compound	case	functional	result
transition state of the gas-phase protolysis Ti(CH3CH(CH3)O)4 + HCl → Ti(CH3CH(CH3)O)3Cl + CH3CH(CH3)OH	reaction path with 2S+1 = 1	ωB97X-D3(BJ)	Ti-O distance (breaking bond) 1.93 Å; Ti-O Mayer bond order (breaking bond) 0.60; H-Cl distance (breaking bond) 1.57 Å; H-Cl Mayer bond order (breaking bond) 0.54; Ti-Cl distance (forming bond) 3.46 Å; Ti-Cl Mayer bond order (forming bond) 0.16
the first intermediate in the aqueous cleavage of the Ti-O bond of Ti(OSiH3)2(OH)-OSiH3 (a cluster model of a silicate of Ti) by HF2⁻	3 further explicit waters, etchant at 1 mol/L, a path on which the metal first binds the new group; at this point: with the bond whole and a new group other than water on the metal	B3LYP-D4/C-PCM	Ti-O distance (bond to the leaving group) 1.849 Å; Ti-F distance (new bond) 1.875 Å; angle between the new bond and the bond to the leaving group 95 degrees
second intermediate in the aqueous cleavage of the Ti-O bond of Ti(OSiH3)2(OH)-OSiH3 (a cluster model of a silicate of Ti) by HF with H3O⁺	3 further explicit waters, etchant at 1 mol/L, its parts already together, a path on which the metal first binds the new group; at this point: with the bond whole and a new group other than water on the metal	B3LYP-D4/C-PCM	Ti-O distance (bond to the leaving group) 2.113 Å; Ti-F distance (new bond) 1.817 Å; angle between the new bond and the bond to the leaving group 166 degrees
the third intermediate in the aqueous cleavage of the Ti-O bond of Ti(OH)F2-OTi(OH)3 (a cluster model of TiO2) by H3PO4	3 further explicit waters, etchant at 1 mol/L, a path on which the metal first binds the new group; at this point: with the bond whole and a new group other than water on the metal	B3LYP-D4/C-PCM	Ti-O distance (bond to the leaving group) 2.064 Å